Calculated properties

Calculations on Ce-substituted wurtzite Zn0.67Mg0.33O (cation-site fraction 2.08%) with compensating cation vacancies (cation-site fraction 2.08%) (relaxed lattice parameters and positions (zero stress), one Zn30Mg16CeO48 SQS, no configurational averaging) with DFT (LDA) (remark: not checked against measurements) yield a lattice constant a of 3.201 Å and a lattice constant c of 5.143 Å.
With DFT-PBEsol, we obtain for a rutile cell of 8 TiO2 formula units in which 1 Mg and 1 W occupy Ti sites (stress-free P1 cell, most stable atomic arrangement found, axes from the ideal rutile unit cell (a ≤ b)) (remark: not checked against measurements) a lattice constant a of 4.623 Å, a lattice constant b of 4.623 Å, a lattice constant c of 2.966 Å, a volume per formula unit of 31.70 Å³ and a largest deviation of a cell angle from 90° of 0.2 degrees.
Calculations on perovskite SrTiO3 with 1 Sc_Ti and 1 Nb_Ti substitutions in 4 formula units (lowest-energy config. found, stress = 0, SG P1, pseudocubic a ≤ b ≤ c) with DFT-PBEsol (remark: not checked against measurements) yield a lattice constant a of 3.941 Å, a lattice constant b of 3.945 Å, a lattice constant c of 3.973 Å, a volume per formula unit of 61.76 Å³, a mean bond angle at the anions that join octahedra of 166.0 degrees and a largest deviation of a cell angle from 90° of 0.1 degrees.
Calculations on planar-constrained hexagonal h-AlN with 8.33% of the cations replaced by Zn and 8.33% by Si (Al40Zn4Si4N48 SQS supercell, one configuration, coherent with wurtzite (0001) at -1% biaxial strain) with DFT-PBEsol (remark: not checked against measurements) yield a lattice constant a of 3.078 Å and a lattice constant c of 4.538 Å.
With DFT-PBEsol, we obtain for wurtzite ZnO containing 8.33 at.% strontium relative to total cations (relaxed lattice parameters and positions (zero stress), one Zn44Sr4O48 SQS, no configurational averaging) (remark: not checked against measurements) a lattice constant a of 3.289 Å and a lattice constant c of 5.257 Å.
Calculations on polar orthorhombic (Pca21) ZrO2 with Sr on 3.12% of the cation sites and Mo on 3.12% of the cation sites (relaxed lattice parameters and positions (zero stress), one Zr30SrMoO64 SQS, no configurational averaging) with hybrid DFT (HSE06) (remark: not checked against measurements) yield a lattice constant a of 5.319 Å, a lattice constant b of 5.074 Å and a lattice constant c of 5.106 Å.
Calculations on polar orthorhombic (Pca21) Hf0.5Zr0.5O2 with Gd on 12.5% of the cation sites and compensating vacancies on 3.12% of the O sites ((001) film at +2% biaxial strain, one quasi-random Hf14Zr14Gd4O62 cell) with DFT (LDA) (remark: not checked against measurements) yield a lattice constant a of 5.310 Å, a lattice constant b of 5.144 Å and a lattice constant c of 5.020 Å.
With DFT (r2SCAN), we obtain for a random fcc Ag0.75Cu0.25 solid solution a lattice constant a of 3.992 Å, a mean Ag-Ag bond length of 2.854 Å, a mean Ag-Cu bond length of 2.794 Å and a mean Cu-Cu bond length of 2.741 Å.
With r²SCAN+rVV10, we obtain for the 180° domain wall on the (10-10) plane in wurtzite Al0.741Mg0.130Ti0.130N (IDB*-type inversion domain wall (zigzag), one random occupation of a 216-site cell) a lattice constant a (of a single domain) of 3.170 Å and a lattice constant c (of a single domain) of 4.983 Å.
Calculations on Sn-substituted wurtzite Zn0.67Mg0.33O (cation-site fraction 2.08%) with compensating cation vacancies (cation-site fraction 2.08%) (relaxed lattice parameters and positions (zero stress), one Zn30Mg16SnO48 SQS, no configurational averaging) with DFT (r2SCAN) (remark: not checked against measurements) yield a lattice constant a of 3.269 Å and a lattice constant c of 5.127 Å.
Calculations on planar-constrained hexagonal h-GaN with 8.33% of the cations replaced by Mg and 8.33% by Hf (relaxed lattice parameters and positions (zero stress), one Ga40Mg4Hf4N48 SQS, no configurational averaging) with r²SCAN+rVV10 (remark: not checked against measurements) yield a lattice constant a of 3.361 Å and a lattice constant c of 4.646 Å.
Calculations on Si-doped polar orthorhombic (Pca2_1) HfO2 with Si on 6.25% of the cation sites and uncompensated vacancies on 3.12% of the O sites (relaxed lattice parameters and positions (zero stress), one Hf30Si2O62 SQS, no configurational averaging) with DFT (LDA) (remark: not checked against measurements) yield a lattice constant a of 5.180 Å, a lattice constant b of 4.943 Å and a lattice constant c of 4.937 Å.